First-principles data

According to r²SCAN ΔSCF on r²SCAN+rVV10 geometries, a surface O atom (bonded to 3 Zr, and to Hf of the adsorbate; 1.0 Å below the adsorbate-free surface's top heavy atom) beside the adsorbed product of the step O-Hf(NMe2)3* + H2O → O-Hf(NMe2)2(OH)* + HNMe2 (earlier: Hf(NMe2)4 binds at O-H and loses NMe2 as HNMe2) on hydroxylated m-ZrO2(-111) at a bridging OH coverage of 4.5 nm⁻² (adsorbed at a surface density of 0.75 × 10¹⁴ per cm²) (remark: its lab check passed, but had no case like this; the product may have lower forms) has a core-level O 1s binding energy (from the vacuum level of the adsorbate-free surface, calibrated to one measured line) of 534.63 eV, a core-level O 1s binding-energy shift (relative to the substrate's own line) of -0.03 eV, an initial-state part of the O 1s shift (relative to the substrate's own line) of -0.06 eV and a final-state (screening) part of the O 1s shift (relative to the substrate's own line) of 0.03 eV.

According to PBEsol ΔSCF on r²SCAN+rVV10 geometries, an O atom (in CH3O; bonded to C, and to In of the surface) of the adsorbed product of the step MeOH → OMe* + H* (MeOH dissociates at a bond to H) on clean InP(110) slab (adsorbed at a surface density of 0.68 × 10¹⁴ per cm²) (remark: its lab check passed, but had no case like this; the product may have lower forms) has a core-level O 1s binding energy (from the vacuum level of the adsorbate-free surface, calibrated to one measured line) of 534.70 eV.

According to r²SCAN ΔSCF on r²SCAN+rVV10 geometries, a surface O atom (bonded to Ge, and to Si of the adsorbate; level with the adsorbate-free surface's top heavy atom) beside the adsorbed product of the step O-H* + Si2Cl6 → O-Si(SiCl3)Cl2* + HCl (SiCl3 = trichlorosilyl) on (2×1)-reconstructed Ge(100) surface with one Ge–OH and one Ge–H per dimer, all Ge–OH on the same side of the row (adsorbed at a surface density of 0.78 × 10¹⁴ per cm²) (remark: its lab check passed, but had no case like this; the product may have lower forms) has a core-level O 1s binding energy (from the vacuum level of the adsorbate-free surface, calibrated to one measured line) of 536.08 eV.

At the PBEsol ΔSCF on r²SCAN+rVV10 geometries level, a surface O atom (bonded to Ga, and to Mo of the adsorbate; 1.3 Å below the adsorbate-free surface's top heavy atom; one of 2 alike) beside the adsorbed product of the step O-H* + O-MoF5* → (O)2MoF4* + HF (earlier: MoF6 binds at O-H and loses F as HF) on non-crystalline InGaZnO4 carrying 6.9 OH per nm² of surface (adsorbed at a surface density of 0.86 × 10¹⁴ per cm²) (remark: its lab check passed, but had no case like this; one small patch, and a learned potential made the glass; the surface is metastable, as it has a lower form; the product may have lower forms; less sure, as electrons probably drifted into a level that the hole pulls down) shows a core-level O 1s binding energy (from the vacuum level of the adsorbate-free surface, calibrated to one measured line) of 536.31 eV and a core-level O 1s binding-energy shift (relative to the substrate's own line) of 1.66 eV.

According to PBEsol ΔSCF on r²SCAN geometries, an added O atom (bonded to 2 Ti at 2.01 to 2.20 Å and 2 Zr at 2.18 to 2.28 Å; 1.5 Å into the orthorhombic Hf0.5Zr0.5O2 from the electrode's outer plane that the polarization points away from) at interstitial O (1.5 Å into the orthorhombic Hf0.5Zr0.5O2 from the electrode's outer plane that the polarization points away from) in a stack of TiN(111)/o-Hf0.5Zr0.5O2/TiN(111) heterostructure with extra O at an areal density of 5.6 nm⁻² (remark: atoms' shifts narrowly missed their lab check; one small model of the interface; the oxide has a head-to-head domain wall; includes a wider rearrangement of the stack; atoms move off their sites; the oxide's binding energies are probably too high) has a core-level O 1s binding energy (from the Fermi level, calibrated to one measured line) of 530.61 eV.

At the HSE06 ΔSCF on r²SCAN+rVV10 geometries level, a surface O atom (bonded to Si, and to Al of the adsorbate; 0.6 Å below the adsorbate-free surface's top heavy atom; one of 2 alike) beside the adsorbed product of the step O-H* + O-AlBr2* → (O)2AlBr* + HBr (earlier: AlBr3 monomer binds at O-H and loses Br as HBr) on non-crystalline SiO2 carrying 4.1 OH per nm² of surface (adsorbed at a surface density of 0.69 × 10¹⁴ per cm²) (remark: its lab check passed, but had no case like this; one small patch, and a learned potential made the glass; the surface is metastable, as it has a lower form; the product may have lower forms) shows a core-level O 1s binding energy (from the vacuum level of the adsorbate-free surface, calibrated to one measured line) of 537.06 eV and a core-level O 1s binding-energy shift (relative to the substrate's own line) of -1.11 eV.

At the PBEsol ΔSCF on r²SCAN+rVV10 geometries level, a surface O atom (bonded to 5 Mg, and to B of the adsorbate; 0.3 Å above the adsorbate-free surface's top heavy atom) beside reacted B2H6 (rearranged) on bare MgO(100) (coverage 0.71 per nm²) (remark: its lab check passed, but had no case like this; other products may be lower) shows a core-level O 1s binding energy (from the vacuum level of the adsorbate-free surface, calibrated to one measured line) of 535.75 eV and a core-level O 1s binding-energy shift (relative to the substrate's own line) of 1.71 eV.

According to PBEsol ΔSCF on r²SCAN+rVV10 geometries, an O atom (bonded to H and O, and to Hf of the surface) of intact adsorbed H2O2 on monoclinic HfO2(001) after amination, with bridge-bonded NH2 at 3.8 nm⁻² and bridge-bonded OH at 3.8 nm⁻² (adsorbed at a surface density of 0.95 × 10¹⁴ per cm²) (remark: its lab check passed, but had no case like this; the surface is metastable, as it has a lower form; less sure, as electrons probably drifted into a level that the hole pulls down) has a core-level O 1s binding energy (from the vacuum level of the adsorbate-free surface, calibrated to one measured line) of 538.69 eV and a core-level O 1s binding-energy shift (relative to the substrate's own line) of 3.88 eV.

At the r²SCAN ΔSCF on r²SCAN+rVV10 geometries level, a surface O atom (bonded to 2 H and La; donating 2 H bonds to O; 0.5 Å above the adsorbate-free surface's top heavy atom) beside reacted acetylacetone (enol) (split into C5H7O2 (on La) and H (on O)) on hydroxylated hexagonal La2O3(0001), with 10.0 OH per nm² (coverage 0.83 per nm²) (remark: its lab check passed, but had no case like this; one of several forms of this termination; the surface is metastable, as it has a lower form; other products may be lower; a little less sure, as it converged slowly) shows a core-level O 1s binding energy (from the vacuum level of the adsorbate-free surface, calibrated to one measured line) of 536.41 eV.

At the r²SCAN ΔSCF on r²SCAN+rVV10 geometries level, a surface O atom (bonded to H and Zn, and to Zn of the adsorbate; donating an H bond to O; 0.6 Å above the adsorbate-free surface's top heavy atom) beside the adsorbed product of the step O-ZnEt* + H2O2 → O-Zn(OEt)* + H2O (earlier: ZnEt2 binds at O-H and loses Et as C2H6) on hydroxyl-terminated wurtzite ZnO(0001) with bridging OH at a surface density of 5.6 nm⁻² (adsorbed at a surface density of 0.92 × 10¹⁴ per cm²) (remark: its lab check passed, but had no case like this; the slab has an unscreened polarization field; the slab's own field lowers the top's lines by roughly 0.2 eV against the substrate's; the product may have lower forms) shows a core-level O 1s binding energy (from the vacuum level of the adsorbate-free surface, calibrated to one measured line) of 534.35 eV, a core-level O 1s binding-energy shift (relative to the substrate's own line) of 1.08 eV and an initial-state part of the O 1s shift (relative to the substrate's own line) of -0.04 eV.

According to r²SCAN ΔSCF on r²SCAN+rVV10 geometries, a surface O atom (bonded to H and 2 Al; donating an H bond to O; 0.2 Å below the adsorbate-free surface's top heavy atom) beside reacted EtOH (split into C2H5O (on Al) and H (on O)) on bare non-crystalline Al2O3 (adsorbed at a surface density of 0.90 × 10¹⁴ per cm²) (remark: one small patch, and a learned potential made the glass; other products may be lower) has a core-level O 1s binding energy (from the vacuum level of the adsorbate-free surface, calibrated to one measured line) of 537.59 eV, a core-level O 1s binding-energy shift (relative to the substrate's own line) of 0.72 eV, an initial-state part of the O 1s shift (relative to the substrate's own line) of 0.20 eV and a final-state (screening) part of the O 1s shift (relative to the substrate's own line) of 0.52 eV.

According to PBEsol ΔSCF on r²SCAN geometries, an O atom (bonded to 2 Si at 1.61 to 1.67 Å with an angle of 126°; 2.4 Å from the defect's centre; 3.4 Å into the amorphous SiO2 from the electrode's outer plane) at an O vacancy (1.7 Å into the amorphous SiO2 from the electrode's outer plane) in a stack of amorphous SiO2 between W(110) electrodes with 1.8 more O per nm² (remark: atoms' shifts narrowly missed their lab check; one small model of the interface; the stack has a lower, rebuilt form; the oxide's binding energies are probably too high) has a core-level O 1s binding energy (from the Fermi level, calibrated to one measured line) of 531.94 eV.

According to r²SCAN ΔSCF on r²SCAN+rVV10 geometries, a surface O atom (bonded to 3 Ti, and to Ti of the adsorbate; level with the adsorbate-free surface's top heavy atom; one of 3 alike) beside the adsorbed product of the step O-H* + TiCl4 → O-TiCl3* + HCl on TiN(111) with a mixed O/OH termination (O:OH = 2:1) filling all sites of the next N layer (adsorbed at a surface density of 1.08 × 10¹⁴ per cm²) (remark: its lab check passed, but had no case like this; an idealized termination; the product may have lower forms) has a core-level O 1s binding energy (from the Fermi level, calibrated to one measured line) of 530.58 eV.

At the PBEsol ΔSCF on r²SCAN+rVV10 geometries level, a surface O atom (bonded to Ta, and to Ta of the adsorbate; 2.1 Å below the adsorbate-free surface's top heavy atom) beside the adsorbed product of the step O-H* + O-Ta(NtBu)(NEt2)2* → (O)2Ta(NtBu)(NEt2)* + HNEt2 (earlier: Ta(NtBu)(NEt2)3 binds at O-H and loses NEt2 as HNEt2) on non-crystalline Ta2O5 carrying 4.7 OH per nm² of surface (adsorbed at a surface density of 0.79 × 10¹⁴ per cm²) (remark: its lab check passed, but had no case like this; one small patch, and a learned potential made the glass; the surface is metastable, as it has a lower form; the product may have lower forms) shows a core-level O 1s binding energy (from the vacuum level of the adsorbate-free surface, calibrated to one measured line) of 534.57 eV and a core-level O 1s binding-energy shift (relative to the substrate's own line) of -0.78 eV.

According to RPBE ΔSCF on r²SCAN+rVV10 geometries, an O atom (in CO; bonded to C, and to 2 Ta of the surface) of the adsorbed product of the step Mo(CO)6 → Mo(CO)5* + CO* on bare Ta(110) (coverage 0.81 per nm²) (remark: its lab check passed, but had no case like this; the product may have lower forms) has a core-level O 1s binding energy (from the Fermi level, calibrated to one measured line) of 531.68 eV.

At the PBEsol ΔSCF on r²SCAN+rVV10 geometries level, a surface O atom (bonded to 2 Ti, and to In of the adsorbate; level with the adsorbate-free surface's top heavy atom; one of 2 alike) beside the adsorbed product of the step InMe3 → InMe2* + Me* on bare r-TiO2(110) (rutile phase) (adsorbed at a surface density of 0.87 × 10¹⁴ per cm²) (remark: its lab check passed, but had no case like this; the product may have lower forms) shows a core-level O 1s binding energy (from the vacuum level of the adsorbate-free surface, calibrated to one measured line) of 535.76 eV and a core-level O 1s binding-energy shift (relative to the substrate's own line) of -0.35 eV.